Calculated properties

DFT-r2SCAN predicts that RhAsTe (space group P2₁3, no. 198) has a clamped-ion permittivity ε∞ computed with the r2SCAN functional of 21.76. DFT-r2SCAN gives MgCs₂I₄ (space group I4/mmm, no. 139) a clamped-ion permittivity ε∞ computed with the r2SCAN functional of 3.25. DFT-r2SCAN gives Zn₄SrO₅ (space group Amm2, no. 38) a clamped-ion permittivity ε∞ computed with the r2SCAN functional of 4.06. DFT-r2SCAN predicts that Sr₃(BO₃)₂ (strontium orthoborate) (space group R-3c, no. 167) has a clamped-ion permittivity ε∞ computed with the r2SCAN functional of 2.94. DFT-r2SCAN predicts that Cs2PoO3 (space group P21/c) has a clamped-ion permittivity ε∞ computed with the r2SCAN functional of 3.17. DFT-r2SCAN predicts that CeBaF₆ (space group R-3, no. 148) has a clamped-ion permittivity ε∞ computed with the r2SCAN functional of 2.74. DFT-r2SCAN gives RbZn₂BO₃Br₂ (space group R32, no. 155) a clamped-ion permittivity ε∞ computed with the r2SCAN functional of 2.55. DFT-r2SCAN gives W₂Sr₃O₉ (space group C2/c, no. 15) a clamped-ion permittivity ε∞ computed with the r2SCAN functional of 4.30.